Computed values

Calculations on Ca₂Ni₃Au [R-3m] with AM05 yield a mean density of states in a window of roughly ±0.2 eV centred on E_F of 0.822 states/eV per atom.